Computed values

CaSrSeTe in R3m
functional: HISS
computed bandgap: 2.78 eV

NiPt$_2$Ta in I4/mmm
functional: EAM (force field)
remark: doubtful: it relaxed to a cell whose proportions differ from the given one's by over 8%
single-crystal elastic constant C44: 73.61 GPa
ν$_H$: 0.391
longitudinal wave velocity of the polycrystalline aggregate: 3.931 km s⁻¹
transverse sound velocity v$_t$ of the polycrystalline aggregate: 1.661 km s⁻¹
elastic Debye temperature θ$_D$: 229.6 K

BaCaZn in I4mm
functional: PBEsol
heat of formation: -0.12 eV per atom

Bi$_3$In$_5$P$_2$ in I-4m2
functional: PBEsol
heat of formation: 0.02 eV per atom

CrInO$_2$ in R-3m, +0.5% biaxial strain in the (11-20) plane
functional: optB88-vdW
density of states N(E) averaged over approximately E$_F$ ± 0.2 eV: 0.241 states/eV per atom
⟨v$_F$⟩: 2.147 10⁵ m/s
degree of spin polarisation around E$_F$: 63.47 %
maximum spin magnetic moment on a single atom: 2.815 μB

RbNaZnSe2 in I-4m2
functional: PET-OMat-S (machine-learned potential)
G$_H$: 9.31 GPa
Young's modulus (Voigt–Reuss–Hill average): 24.29 GPa
single-crystal elastic constant C11: 45.75 GPa
single-crystal elastic constant C12: 15.17 GPa
single-crystal elastic constant C13: 10.21 GPa
single-crystal elastic constant C33: 29.37 GPa

As$_2$In$_2$K$_2$O in C2/m
functional: r²SCAN
maximum zone-centre phonon frequency ω$_{max}$ of the modelled cell: 585.3 cm-1

Al$_2$GaN$_2$P in P3m1, -2.25% uniaxial strain along [11-20], other dimensions held
functional: HSE06
density of states N(E) averaged over approximately E$_F$ ± 0.2 eV: 0.043 states/eV per atom

GeIn$_4$S$_3$ in I4/mmm
functional: PBEsol
heat of formation: -0.37 eV per atom

AlNaSnTe$_4$ in I-4
functional: MS1
heat of formation: -0.49 eV per atom

AuBr$_3$Cs$_2$Rb$_2$ in Cmmm
functional: PBEsol
remark: doubtful
CBM effective mass: 0.63 mₑ

AlNi$_6$Zr in P4/mmm
functional: PBEsol
mean atomic volume: 11.7 Å^3/atom